perovskite SrTiO3 with 1 In for Ti and 1 Nb for Ti in 4 formula units, lowest arrangement found, stress-free, space group P1
functional: r2SCAN+rVV10
remark: not checked against measurements
average distance from Nb to its bonded neighbors: 1.975 angstrom
shortest bond distance involving niobium: 1.949 angstrom
Nb-site ECoN: 5.9
maximum Nb displacement from the ideal position: 0.04 angstrom
maximum O displacement from the ideal position: 0.50 angstrom